DFT results

| formula | space group | theory | cell volume per atom [A^3/atom] |
|---|---|---|---|
| Zn2VO4 | C2/m | HSE06 hybrid DFT | 11.3 |